crystal  space group  system  functional  result
La2Sc2Sb2P  I4/mmm, no. 139  (100)-oriented surface, t_film = 4.8 Å  r2SCAN  avg. NN distance r_NN 2.779 Å; film thickness t from the outermost nuclear positions 3.637 Å; closest atom–atom distance 2.518 Å
Zr2NbIn  -  (110)-oriented slab, thickness ~12 Å, Al replacing the outermost In atoms  PBEsol  avg. NN distance r_NN 2.891 Å; geometric thickness (center to center of the outermost atoms) 9.895 Å; nearest-neighbor distance between a substituted site and the rest of the film 2.980 Å
W3Al8  C2/m, no. 12  (100)-oriented surface, t_film = 13.4 Å  r2SCAN  avg. NN distance r_NN 2.631 Å; film thickness t from the outermost nuclear positions 12.98 Å; closest atom–atom distance 2.561 Å
GaAl4AsSb4  R3m, no. 160  (11-20)-oriented surface, t_film = 6.4 Å  r2SCAN  avg. NN distance r_NN 2.596 Å; film thickness t from the outermost nuclear positions 4.896 Å; closest atom–atom distance 2.424 Å
B5N4P  I-4, no. 82  (100)-oriented surface, t_film = 9.0 Å  HSE06  avg. NN distance r_NN 1.548 Å; film thickness t from the outermost nuclear positions 8.200 Å; closest atom–atom distance 1.381 Å
K2IrO4  C2/m, no. 12  (001)-oriented surface, t_film = 17.4 Å  r2SCAN  avg. NN distance r_NN 2.117 Å; film thickness t from the outermost nuclear positions 15.16 Å; closest atom–atom distance 1.813 Å
Hf4AlC2Se  P-6m2, no. 187  (11-20)-oriented surface, t_film = 6.6 Å  r2SCAN  avg. NN distance r_NN 2.305 Å; film thickness t from the outermost nuclear positions 5.944 Å; closest atom–atom distance 2.150 Å
LaAg5Zn7  C2, no. 5  (100)-oriented surface, t_film = 13.7 Å  PBEsol  avg. NN distance r_NN 2.638 Å; film thickness t from the outermost nuclear positions 13.69 Å; closest atom–atom distance 2.543 Å